{"formula": "ZnSnSb2", "sg": "I-42d", "case": "Cu substituting for Sn, 1 in 8", "measured": "undoped ZnSnSb2 (chalcopyrite, I-42d): band gap = 0.4 eV", "xc": "DFT-HSE06", "computed widest band gap in the vicinity of the Fermi level [eV]": 0.339, "computed occupied-unoccupied gap [eV]": 0.000}
{"formula": "Zr3Rh2PdAl3", "sg": "P-62m", "case": "(10-10) surface, 18.5 Å film", "xc": "rev-vdW-DF2", "DOS within ~0.2 eV of EF [states/eV per atom]": 0.665}
{"formula": "B4TiV3", "sg": "Cm", "xc": "DFT-PBEsol", "remark": "doubtful: it relaxed to a cell whose proportions differ from the given one's by over 8%", "formation energy [eV/atom]": -0.90}
{"formula": "N3Ti4", "sg": "I4/mmm", "case": "(100) slab, 10.4 Å film", "xc": "DFT-r2SCAN", "E_vac − EF [eV]": 2.97}
{"formula": "CdHg3Se4", "sg": "I-42m", "xc": "WC", "computed energy band gap [eV]": 0.00}
{"formula": "GaMgSc", "sg": "P6_3/mmc", "case": "(10-10) slab, 12.3 Å film", "xc": "SCAN+rVV10", "E_vac − EF [eV]": 3.95}
{"formula": "La2O5Sr2", "sg": "Cmce", "case": "(001) slab, 10.2 Å film", "xc": "vdW-DF-C09", "EA [eV]": 0.78}
{"formula": "spinel silicon nitride", "case": "substitutional Mg impurity at the Si site (MgSi) (6-fold site), 16.7% Mg", "xc": "DFT (LDA)", "remark": "doubtful", "net magnetic moment of the simulation cell (spin only) [μB]": 0.351, "maximum atom-resolved spin moment [μB]": 0.023}
{"formula": "Cu3Pd4V", "sg": "Pmma", "xc": "DFT-r2SCAN", "a-axis lattice constant [Å]": 8.665, "b [Å]": 5.563, "lattice parameter c [Å]": 4.447}
{"formula": "C3Hf2Nb2", "sg": "P-1", "case": "neutral C monovacancy (VC) (next to 3 Hf and 3 Nb), 35-atom cell", "xc": "DFT-HSE06", "DOS within ~0.4 eV of EF [states/eV per atom]": 0.286}
{"formula": "Ti2RhGa3", "sg": "P63/mmc", "xc": "DFT-r2SCAN", "a-axis lattice constant [Å]": 4.301, "lattice parameter c [Å]": 11.41}
{"formula": "AgIrMo5Ti", "sg": "Pmm2", "case": "substitutional Pt impurity at the Ag site (PtAg), 1 in 4", "xc": "vdW-DF-cx", "remark": "doubtful: it includes the strain energy of another functional's geometry", "substitution energy [eV]": -2.14}
{"formula": "Ni2S3Se", "case": "neutral S monovacancy (VS) in a sheet, 36-atom cell, from the pure elements", "xc": "DFT-PBEsol", "defect formation energy [eV]": 0.93}
{"formula": "BeMgP4Pb2", "sg": "I-4", "xc": "DFT-HSE06", "formation energy [eV/atom]": -0.10}
{"formula": "CaLaMg6", "sg": "P-6m2", "case": "neutral Mg antisite on the La site (MgLa), 48-atom cell, from the pure elements", "xc": "r2SCAN-L", "remark": "doubtful: it includes the strain energy of another functional's geometry", "defect formation energy [eV]": 0.58}
{"formula": "Al2InP3", "sg": "Cc", "xc": "evGW@r2SCAN", "computed energy band gap [eV]": 2.52}
{"formula": "FeSc5Zn4", "sg": "P4/mmm", "xc": "DFT-HSE06", "DOS within ~0.2 eV of EF [states/eV per atom]": 0.477}
{"formula": "CuLaPdSb2", "sg": "P4/nmm", "case": "neutral Sb monovacancy (VSb) (4-fold site), 40-atom cell", "xc": "DFT-HSE06", "DOS within ~0.4 eV of EF [states/eV per atom]": 0.323}
{"formula": "Ba5O14V5", "sg": "P-3m1", "case": "substitutional Zr impurity at the vanadium site (Zr(V)) (site 2 of 3), 1 in 5", "xc": "DFT (LDA)", "DOS within ~0.4 eV of EF [states/eV per atom]": 0.363, "spin polarisation near the Fermi level [%]": 52.56, "net magnetic moment of the simulation cell (spin only) [μB]": 3.913, "maximum atom-resolved spin moment [μB]": 1.525}
{"formula": "ZrTa5Nb4", "sg": "P4/mmm", "case": "(101) surface, 9.7 Å film", "xc": "PET-MAD-S 1.6 (machine-learned potential)", "surface energy γ [J m-2]": 2.50}
{"formula": "Ca2Cu3", "sg": "P-3m1", "xc": "DFT-r2SCAN", "DOS within ~0.2 eV of EF [states/eV per atom]": 0.493}
{"formula": "N4Nb2TiZr", "sg": "P3m1", "case": "(11-20) slab, 7.5 Å film", "xc": "MS-B86bl", "remark": "doubtful: it includes the strain energy of another functional's geometry", "surface energy γ [J m-2]": 2.45}
{"formula": "Pd6NiAg", "sg": "P4/mmm", "xc": "HISS", "remark": "doubtful: the cells may be in different spin or electronic states, so their differences needn't come from the stated change", "DOS within ~0.4 eV of EF [states/eV per atom]": 0.388, "spin polarisation near the Fermi level [%]": -54.10, "maximum atom-resolved spin moment [μB]": 1.547}
{"formula": "Nb2PtAl3", "sg": "R-3m", "xc": "vdW-DF3-opt2", "mean atomic volume [Å³/atom]": 15.6}
{"formula": "SrMg2Ag4", "sg": "I4/mmm", "case": "(100) surface, 7.2 Å film", "xc": "DFT-PBEsol", "E_vac − EF [eV]": 4.00}
{"formula": "Rh4Co", "sg": "I4/m", "case": "(110) surface, 4.2 Å film", "xc": "DFT-r2SCAN", "DOS within ~0.2 eV of EF [states/eV per atom]": 0.978, "spin polarisation near the Fermi level [%]": -37.77, "maximum atom-resolved spin moment [μB]": 2.317}
{"formula": "GeO6Si2", "sg": "Cm", "xc": "DFT-r2SCAN", "mean atomic volume [Å³/atom]": 8.7}
{"formula": "GaHf6InN", "sg": "F-43m", "xc": "DFT-r2SCAN", "DOS within ~0.4 eV of EF [states/eV per atom]": 0.731, "energy of mixing ΔE_mix (reference states: Hf6In2N and Hf6Ga2N, both in space group Fm-3m) [meV per atom]": 8.384}
{"formula": "Ra2PdO3", "sg": "Immm", "xc": "DFT-PBEsol", "incompressibility [GPa]": 92}
{"formula": "In5Pt", "sg": "Fmmm", "case": "substitutional Sn impurity at the In site (SnIn) (site 2 of 3), 1 in 20", "xc": "DFT-PBEsol", "a-axis lattice constant [Å]": 9.893, "b [Å]": 9.901, "lattice parameter c [Å]": 11.12, "average of the 9 shortest interatomic distances from the doping site [Å]": 3.091, "relative change in volume per atom [%]": 0.236}
{"formula": "In4Rh3", "sg": "R-3m", "case": "(0001) slab, 7.2 Å film", "xc": "MVS", "DOS within ~0.2 eV of EF [states/eV per atom]": 0.553}
{"formula": "GaBP2", "sg": "P3m1", "case": "neutral B-on-Ga antisite (site 1 of 2), 32-atom cell, from the pure elements", "xc": "DFT-HSE06", "remark": "doubtful: it includes the strain energy of another functional's geometry", "defect formation energy [eV]": 0.04}